Compound & Space group & System & Functional & Remark & Result \\
\hline
Au$_{2}$Ga$_{2}$C$_{3}$ (gold gallium carbide) & R3m & - & PBEsol & - & density of states N(E) averaged over approximately E$_{F}$ ± 0.2 eV 0.405 states/eV per atom \\
intermetallic ZnIn$_{5}$ & Cmmm & - & vdW-DF3-opt1 & - & density of states N(E) averaged over approximately E$_{F}$ ± 0.2 eV 0.452 states/eV per atom \\
TaPt$_{2}$Se$_{3}$Te$_{3}$ & P3m1 & at the lattice parameters of VPt$_{2}$Se$_{3}$Te$_{3}$ & r2SCAN+D3(BJ) & - & density of states N(E) averaged over approximately E$_{F}$ ± 0.2 eV 0.400 states/eV per atom \\
intermetallic Hf$_{4}$MnFe$_{3}$ & P4/mmm & pressure: 2 GPa & PBEsol & - & density of states N(E) averaged over approximately E$_{F}$ ± 0.2 eV 0.611 states/eV per atom; largest local magnetic moment (spin contribution) 0.001 μ_B \\
intermetallic Co$_{8}$Ag & I4/mmm & at the lattice parameters of Ir$_{8}$Ag & r2SCAN & - & density of states N(E) averaged over approximately E$_{F}$ ± 0.2 eV 0.981 states/eV per atom; spin polarization near E$_{F}$ -70.82 %; largest local magnetic moment (spin contribution) 2.096 μ_B \\
Nb$_{2}$Si$_{3}$C$_{5}$ & I$\bar{4}$m2 & -3.6% biaxial strain parallel to (001) & HSE06 & - & density of states N(E) averaged over approximately E$_{F}$ ± 0.2 eV 0.163 states/eV per atom \\
Sc$_{2}$Cu$_{2}$GeSiSb$_{2}$ & P$\bar{4}$m2 & - & HSE06 & - & density of states N(E) averaged over approximately E$_{F}$ ± 0.2 eV 0.384 states/eV per atom; shear modulus (VRH average) 42.29 GPa; Hill-averaged Young's modulus 108.8 GPa; single-crystal elastic constant C11 140.4 GPa; single-crystal elastic constant C12 73.48 GPa; single-crystal elastic constant C13 64.17 GPa \\
Sc3Sn & Pm-3m & on the lattice of Ti3Sn & HSE06 & - & density of states N(E) averaged over approximately E$_{F}$ ± 0.2 eV 0.891 states/eV per atom; average v$_{F}$ 4.112 10⁵ m/s \\
intermetallic W$_{4}$Mo$_{3}$ & R$\bar{3}$m & -1.2% biaxial strain parallel to (0001) & r2SCAN & - & density of states N(E) averaged over approximately E$_{F}$ ± 0.2 eV 0.466 states/eV per atom; total energy per atom referenced to zero strain 7.324 meV/atom; avg. in-plane stress (+ = tension) -6.226 GPa \\
MoMn3Te4 & P-43m & - & r2SCAN & doubtful & density of states N(E) averaged over approximately E$_{F}$ ± 0.2 eV 0.676 states/eV per atom; spin polarization near E$_{F}$ -99.99 %; largest local magnetic moment (spin contribution) 4.138 μ_B \\
Ba$_{2}$NiAg$_{3}$Si$_{2}$ (barium nickel silver silicide) & P3m1 & pressure: 6 GPa & r2SCAN+SOC & - & density of states N(E) averaged over approximately E$_{F}$ ± 0.2 eV 0.401 states/eV per atom \\
CuPtO$_{3}$ (copper platinum oxide) & Cmmm & - & r2SCAN-L & - & density of states N(E) averaged over approximately E$_{F}$ ± 0.2 eV 0.524 states/eV per atom \\
HfSeTe & P3m1 & - & LDA (VWN) & - & density of states N(E) averaged over approximately E$_{F}$ ± 0.2 eV 0.206 states/eV per atom; average v$_{F}$ 3.514 10⁵ m/s \\
intermetallic FeCoIn & I4mm & - & r2SCAN & - & density of states N(E) averaged over approximately E$_{F}$ ± 0.2 eV 0.594 states/eV per atom; average v$_{F}$ 4.421 10⁵ m/s; spin polarization near E$_{F}$ -57.82 %; shear modulus (VRH average) 58.41 GPa; Hill-averaged Young's modulus 151.6 GPa; single-crystal elastic constant C11 177.8 GPa \\
HgZn3S3Te & R3m & on the lattice of PbZn3S3Te & LDA & - & density of states N(E) averaged over approximately E$_{F}$ ± 0.2 eV 0.204 states/eV per atom \\
tetragonal TiRh & - & - & PBEsol & doubtful: the average over energy may be far from the value at the Fermi level itself, and can even change the other way & density of states N(E) averaged over approximately E$_{F}$ ± 0.2 eV 1.239 states/eV per atom \\
RhCo3C & Pm-3m & - & LDA & - & density of states N(E) averaged over approximately E$_{F}$ ± 0.2 eV 1.621 states/eV per atom; spin polarization near E$_{F}$ -29.98 %; largest local magnetic moment (spin contribution) 1.164 μ_B \\
Ge$_{4}$Si$_{3}$C & R3m & +3% biaxial strain parallel to (11$\bar{2}$0) & v2-sregTM & - & density of states N(E) averaged over approximately E$_{F}$ ± 0.2 eV 0.061 states/eV per atom \\
WSnSSe$_{3}$ & Cm & - & MVS & - & density of states N(E) averaged over approximately E$_{F}$ ± 0.2 eV 0.246 states/eV per atom \\
cubic O3 Ru1 Sb1 & #221 & - & r2SCAN+SOC & doubtful & density of states N(E) averaged over approximately E$_{F}$ ± 0.2 eV 0.651 states/eV per atom; largest local magnetic moment (spin contribution) 0.877 μ_B \\
YGe2 & I41/amd & +2% biaxial strain in the (001) plane, other dimensions held & HSE06 & - & density of states N(E) averaged over approximately E$_{F}$ ± 0.2 eV 0.291 states/eV per atom; total energy per atom referenced to zero strain 9.680 meV/atom; avg. in-plane stress (+ = tension) 3.433 GPa \\
Mn2Fe3Co2Pt & C2/m & - & LDA & - & density of states N(E) averaged over approximately E$_{F}$ ± 0.2 eV 0.721 states/eV per atom; spin polarization near E$_{F}$ 21.29 %; largest local magnetic moment (spin contribution) 2.928 μ_B \\
intermetallic La$_{3}$Ag$_{2}$NiSn$_{3}$ & P$\bar{6}$2m & - & SG4 & - & density of states N(E) averaged over approximately E$_{F}$ ± 0.2 eV 0.723 states/eV per atom \\
intermetallic CaIr$_{5}$ & P6/mmm & at the lattice parameters of CaCo$_{5}$ & LDA (VWN) & - & density of states N(E) averaged over approximately E$_{F}$ ± 0.2 eV 0.998 states/eV per atom \\
intermetallic TaNbCo$_{2}$Al$_{4}$ & P$\bar{4}$m2 & - & LAK & - & density of states N(E) averaged over approximately E$_{F}$ ± 0.2 eV 0.473 states/eV per atom \\
intermetallic Cu$_{8}$Ga & I4/mmm & [001] axis strained uniaxially by -1% & PBEsol & - & density of states N(E) averaged over approximately E$_{F}$ ± 0.2 eV 0.325 states/eV per atom; total energy per atom referenced to zero strain 0.201 meV/atom; axial stress under uniaxial loading (tensile positive) -0.463 GPa \\
SrRhNiBiSb & P4/nmm & - & r2SCAN-L & - & density of states N(E) averaged over approximately E$_{F}$ ± 0.2 eV 0.703 states/eV per atom \\
intermetallic MgTaCo$_{2}$ & Fm$\bar{3}$m & at the lattice parameters of MgZrCo$_{2}$ & r2SCAN & - & density of states N(E) averaged over approximately E$_{F}$ ± 0.2 eV 0.371 states/eV per atom; average v$_{F}$ 4.347 10⁵ m/s; spin polarization near E$_{F}$ 79.61 %; shear modulus (VRH average) 84.14 GPa; Hill-averaged Young's modulus 207.4 GPa; single-crystal elastic constant C11 227.1 GPa \\
intermetallic Nb$_{2}$Mo$_{5}$ & R$\bar{3}$m & - & r2SCAN & - & density of states N(E) averaged over approximately E$_{F}$ ± 0.2 eV 0.473 states/eV per atom \\
HfTa$_{2}$SiC$_{4}$ & P3m1 & at the lattice parameters of HfTi$_{2}$SiC$_{4}$ & PBEsol & - & density of states N(E) averaged over approximately E$_{F}$ ± 0.2 eV 0.186 states/eV per atom \\
intermetallic Sc$_{4}$WMn$_{5}$ & P4/mmm & - & optPBE-vdW & - & density of states N(E) averaged over approximately E$_{F}$ ± 0.2 eV 1.172 states/eV per atom; spin polarization near E$_{F}$ -45.60 %; largest local magnetic moment (spin contribution) 2.023 μ_B \\
intermetallic PtRhNiAl$_{3}$ & P4mm & uniaxial [110] strain of +2.4%, laterally clamped & HISS+SOC & - & density of states N(E) averaged over approximately E$_{F}$ ± 0.2 eV 0.229 states/eV per atom; total energy per atom referenced to zero strain 7.442 meV/atom; axial stress under uniaxial loading (tensile positive) 7.448 GPa \\